DFT results

DD-PBE0 on HSE06 geometries gives a Ru-for-Zr substitution (RuZr) in monoclinic ZrO2 (charge state -1, total spin 1/2, approximate point group C1) an integrated spin density summed over all O sites of 0.13 electrons, an integrated spin density summed over all Ru sites of 0.86 electrons and an integrated spin density summed over all Zr sites of 0.01 electrons. r²SCAN on HSE06 geometries gives a Rh-for-Sn substitution (RhSn) in rutile SnO2 (P42/mnm, tetragonal) (charge 0, spin 1/2, about D2h symmetry) an integrated spin density summed over all O sites of 0.35 electrons, an integrated spin density summed over all Rh sites of 0.65 electrons and an integrated spin density summed over all Sn sites of -0.01 electrons.